{"compound": "CaCu2Zn2B", "space_group": "P4/mmm", "method": "PBEsol", "density of states within about 0.2 eV of the Fermi energy [states/eV per atom]": 0.261, "G_H [GPa]": 51.81, "modulus of elasticity (Hill average) [GPa]": 132.2, "C11 [GPa]": 228.7, "C12 [GPa]": 34.44, "C13 [GPa]": 49.37}
{"compound": "NaRh3B", "space_group": "P6/mmm", "method": "PBEsol", "remark": "doubtful", "density of states within about 0.2 eV of the Fermi energy [states/eV per atom]": 0.977}
{"compound": "ScFeGa5", "space_group": "P4/mmm", "method": "WC", "density of states within about 0.2 eV of the Fermi energy [states/eV per atom]": 0.446}
{"compound": "Cr6S", "space_group": "P-31m", "method": "BLYP", "density of states within about 0.2 eV of the Fermi energy [states/eV per atom]": 1.165}
{"compound": "Mo2Ir", "space_group": "I4/mmm", "method": "LDA (VWN)", "density of states within about 0.2 eV of the Fermi energy [states/eV per atom]": 0.582, "average band velocity magnitude at E_F [10⁵ m/s]": 5.402}
{"compound": "LaYPdGa", "space_group": "Amm2", "method": "PBEsol", "density of states within about 0.2 eV of the Fermi energy [states/eV per atom]": 0.811, "average band velocity magnitude at E_F [10⁵ m/s]": 2.789, "G_H [GPa]": 21.76, "modulus of elasticity (Hill average) [GPa]": 59.25, "isotropically averaged Drude plasma energy [eV]": 2.800, "orientationally averaged ρλ figure of merit [10⁻¹⁶ Ω m²]": 21.67}
{"compound": "Sc2TiN", "space_group": "Immm", "system": "on the lattice of Sc2ZrN", "method": "SG4", "density of states within about 0.2 eV of the Fermi energy [states/eV per atom]": 0.915, "average band velocity magnitude at E_F [10⁵ m/s]": 2.125}
{"compound": "hexagonal Ni3In", "system": "+1.5% biaxial strain in the (11-20) plane", "method": "r2SCAN", "density of states within about 0.2 eV of the Fermi energy [states/eV per atom]": 0.877, "spin polarization around the Fermi energy [%]": -60.00, "highest spin magnetic moment among all atomic sites [μ_B]": 0.343, "strain energy [meV per atom]": 4.897, "mean in-plane stress (negative in compression) [GPa]": 4.019}